Simulation summary

1. P-31c Ti6O(10-11) on Fm-3m Cu(110), fit 3: r2SCAN+rVV10 interfacial work of separation 3.84 J m⁻², minimum atom–atom distance between film and substrate 2.42 angstrom, work function difference (Ti<sub>6</sub>O minus Cu) -1.02 eV
2. film of cubic ScS (100) on orthorhombic Ca<sub>2</sub>Si (001): r2SCAN+rVV10 minimum atom–atom distance between film and substrate 2.70 angstrom, interfacial dipole energy 0.145 eV
3. film of cubic Au (100) on tetragonal AgAlSe<sub>2</sub> (110), fit 3: r2SCAN+rVV10 (remark: this method failed a lab check: work of separation) interfacial work of separation 1.04 J m⁻²
4. film of cubic ZrMo<sub>2</sub> (111) on orthorhombic Ag<sub>3</sub>Sn (100): r2SCAN+rVV10 interfacial work of separation 3.55 J m⁻², minimum atom–atom distance between film and substrate 2.89 angstrom, work function difference (ZrMo<sub>2</sub> minus Ag<sub>3</sub>Sn) 0.308 eV
5. Fm-3m Ag(111) on Fm-3m K2Te(111): r2SCAN+rVV10 (remark: this method failed a lab check: work of separation) interfacial work of separation 0.457 J m⁻²
6. bilayer with WSeTe on top of WSSe: r2SCAN+rVV10 with HSE06 band edges (remark: this method failed a lab check: barrier for holes) valence band discontinuity ΔE<sub>v</sub> (positive if higher in WSSe) -0.549 eV
7. amorphous Sc0.9Ti0.1O1.55 on 4H-SiC: r2SCAN (remark: a learned potential made the glass) gate dielectric density 3.58 g/cc, electronic dielectric constant of the gate insulator 4.14
8. film of cubic ErMg (100) on tetragonal Cr<sub>5</sub>B<sub>3</sub> (001): r2SCAN+rVV10 interfacial work of separation 4.26 J m⁻², minimum atom–atom distance between film and substrate 2.70 angstrom, work function difference (ErMg minus Cr<sub>5</sub>B<sub>3</sub>) -2.35 eV
9. film of rhombohedral CaPdF<sub>6</sub> (01-12) on cubic Si (110): r2SCAN+rVV10 interfacial work of separation 3.96 J m⁻², minimum atom–atom distance between film and substrate 1.60 angstrom, interfacial dipole energy 1.64 eV
10. bilayer with PtO<sub>2</sub> on top of HgI<sub>2</sub>: r2SCAN+rVV10 areal binding energy 10.8 meV/Å², interface spacing 3.16 angstrom, interface dipole potential step 0.132 eV
11. cubic CaO (100)/trigonal SiO<sub>2</sub> (01-11) heterostructure: r2SCAN+rVV10 with HSE06 band edges valence band discontinuity ΔE<sub>v</sub> (positive if higher in CaO) 2.14 eV, conduction band discontinuity ΔE<sub>c</sub> (positive if higher in CaO) -0.412 eV
12. Ir(001) on LaAlO3(11−20) (rhombohedral perovskite structure): r2SCAN+rVV10 equilibrium interface separation d<sub>eq</sub> 1.60 angstrom
13. film of trigonal TiTe<sub>2</sub> (0001) on cubic Au (111): r2SCAN+rVV10 interfacial work of separation 0.890 J m⁻², minimum atom–atom distance between film and substrate 2.76 angstrom, work function difference (TiTe<sub>2</sub> minus Au) -0.239 eV
14. MnTi in contact with HfO<sub>2</sub>: r2SCAN with HSE06 band edges (remark: a learned potential made the glass; doubtful) Schottky barrier to the valence band 4.30 eV
15. cubic KHgF<sub>3</sub> (100)/cubic CsH (100) heterostructure: r2SCAN+rVV10 with HSE06 band edges valence band discontinuity ΔE<sub>v</sub> (positive if higher in KHgF<sub>3</sub>) 0.149 eV, conduction band discontinuity ΔE<sub>c</sub> (positive if higher in KHgF<sub>3</sub>) -0.905 eV
16. film of rhombohedral RbSmO<sub>2</sub> (0001) on monoclinic As<sub>2</sub>Te<sub>3</sub> (001): r2SCAN+rVV10 interfacial work of separation 0.304 J m⁻², minimum atom–atom distance between film and substrate 3.50 angstrom, interfacial dipole energy -2.72 eV